Simulation summary

CaAu₂F₁₂ in C2 by r2SCAN+rVV10 -> formation energy per atom -1.7 eV/atom
BaSr₂RuO₆ in P2₁/c by r²SCAN -> formation energy per atom -2.3 eV/atom
PtAl₃ in P2₁/m by r²SCAN -> formation energy per atom -0.7 eV/atom
C₁₈H₁₇NO₄ in P2₁ by r2SCAN+rVV10 -> formation energy per atom -0.2 eV/atom
Mg3Ru2Ga3 in P-62m by r²SCAN -> formation energy per atom -0.2 eV/atom
NiPt₃ in Pmmm by r²SCAN -> formation energy per atom -0.1 eV/atom
La₂Co₃As₄ in P4̄m2 by r²SCAN -> formation energy per atom -0.8 eV/atom
Li4CuAt5 in R3m by r2SCAN+rVV10 -> formation energy per atom -0.9 eV/atom